Calculated properties

1. tetragonal Ba₂MgS₂I₂ (I4/mmm, tetragonal): r2SCAN hole mass (harmonic mean over directions) 0.876 m_e
2. tetragonal CaSiO₂S (P4mm, tetragonal): LDA (remark: doubtful) hole mass (harmonic mean over directions) 1.175 m_e
3. TlHgFCl2 (P21/m): r2SCAN+rVV10 hole mass (harmonic mean over directions) 1.546 m_e
4. trigonal RbCdYBr₆ (P312, trigonal): LDA hole mass (harmonic mean over directions) 2.617 m_e
5. Ti2Pt2GePb (R3m): rev-vdW-DF2 hole mass (harmonic mean over directions) 0.699 m_e
6. Cd4HgTe5 (I-4): PBEsol hole mass (harmonic mean over directions) 0.085 m_e, shear modulus (Hill average) 14.16 GPa, Young's modulus (Hill average) 38.13 GPa, elastic constant C11 56.91 GPa, elastic constant C12 31.71 GPa
7. triclinic CaMg₃Ta₂N₆ (P1, triclinic): LDA (remark: doubtful) hole mass (harmonic mean over directions) 2.117 m_e
8. K2CdSnS4 (I-42m): BLYP hole mass (harmonic mean over directions) 1.186 m_e
9. triclinic CsC₄N₃ (P-1, triclinic): PBEsol hole mass (harmonic mean over directions) 3.465 m_e, shear modulus (Hill average) 2.03 GPa, Young's modulus (Hill average) 5.66 GPa, highest zone-centre vibration of the computed cell 2237 cm⁻¹, Poisson's ratio (Hill average) 0.397, longitudinal speed of sound in a polycrystal 2.478 km/s
10. cubic Mg₆ZrO₈ (Fm-3m, cubic): r2SCAN (remark: doubtful) hole mass (harmonic mean over directions) 2.050 m_e
11. monoclinic Bi₂As₃P₃S₁₂ (Pm, monoclinic): r2SCAN+D3(BJ) (remark: doubtful: two programs disagree under rVV10) hole mass (harmonic mean over directions) 1.588 m_e
12. orthorhombic PbZn₃SSe₃ (Pmm2, orthorhombic): GLLB-SC (remark: doubtful) hole mass (harmonic mean over directions) 0.756 m_e
13. tetragonal Ag₂Cu₂TiSe₄ (I-42m, tetragonal): MS-PBEl hole mass (harmonic mean over directions) 0.861 m_e
14. hexagonal GaAlSe₂ (P-6m2, hexagonal): rVV10 hole mass (harmonic mean over directions) 0.237 m_e, shear modulus (Hill average) 18.00 GPa, Young's modulus (Hill average) 45.42 GPa, elastic constant C11 87.98 GPa, elastic constant C12 25.23 GPa
15. trigonal BaTiAs₂S₈ (P-3, trigonal): PBEsol hole mass (harmonic mean over directions) 0.763 m_e
16. triclinic C₂BrNO (P-1, triclinic): LDA (remark: doubtful) hole mass (harmonic mean over directions) 3.247 m_e
17. TlInSeCl6 (I-4): r2SCAN (remark: doubtful) hole mass (harmonic mean over directions) 5.602 m_e
18. rhombohedral Mg₃MnSe₂Te₂ (R3m, rhombohedral): PBEsol (remark: not the ground state; doubtful: the gap is so narrow that the bands may be inverted) hole mass (harmonic mean over directions) 0.310 m_e
19. triclinic SrBO₃ (P1, triclinic): PBEsol (remark: doubtful) hole mass (harmonic mean over directions) 3.082 m_e
20. orthorhombic FeSeS (Pmn2₁, orthorhombic): r2SCAN hole mass (harmonic mean over directions) 0.750 m_e
21. rhombohedral NiHgF₆ (R-3, rhombohedral): TASK (remark: doubtful) hole mass (harmonic mean over directions) 3.614 m_e
22. GaAl2P2N (Imm2): MVS hole mass (harmonic mean over directions) 0.386 m_e
23. orthorhombic LiBaSrCuO₄ (Pmmm, orthorhombic): PBEsol hole mass (harmonic mean over directions) 1.035 m_e, shear modulus (Hill average) 45.07 GPa, Young's modulus (Hill average) 116.8 GPa, highest zone-centre vibration of the computed cell 558.9 cm⁻¹, energy of mixing from LiSr2CuO4 and LiBa2CuO4 in the P4/mmm structure 11.57 meV/atom, Poisson's ratio (Hill average) 0.296
24. monoclinic Al₄GaNPAs₃ (Cm, monoclinic): PBEsol (remark: doubtful) hole mass (harmonic mean over directions) 0.430 m_e
25. rhombohedral Ag₃NbS₃Se (R3m, rhombohedral): PBEsol hole mass (harmonic mean over directions) 0.676 m_e, shear modulus (Hill average) 14.20 GPa, Young's modulus (Hill average) 36.62 GPa, elastic constant C11 48.29 GPa, elastic constant C12 18.00 GPa
26. BiCuO2 (P63/mmc): LDA (remark: doubtful: the gap is so narrow that the bands may be inverted) hole mass (harmonic mean over directions) 1.472 m_e
27. tetragonal BeAg₂Br₄ (I-42m, tetragonal): SCAN+rVV10 hole mass (harmonic mean over directions) 0.943 m_e
28. orthorhombic Ag₂GeS₂Se (Cmc2₁, orthorhombic): r2SCAN (remark: doubtful) hole mass (harmonic mean over directions) 0.829 m_e
29. monoclinic Ba₂ZnAsSb (P2₁/m, monoclinic): PBEsol (remark: doubtful: the gap is so narrow that the bands may be inverted) hole mass (harmonic mean over directions) 0.169 m_e
30. triclinic Na₂Al₂SeS₃ (P1, triclinic): MVS hole mass (harmonic mean over directions) 1.921 m_e
31. InAl2PAs2 (I-4m2): TM hole mass (harmonic mean over directions) 0.246 m_e
32. trigonal Ca₂SrO₃ (P-3m1, trigonal): PBEsol hole mass (harmonic mean over directions) 0.812 m_e, shear modulus (Hill average) 70.75 GPa, Young's modulus (Hill average) 173.8 GPa, elastic constant C11 196.6 GPa, elastic constant C12 59.94 GPa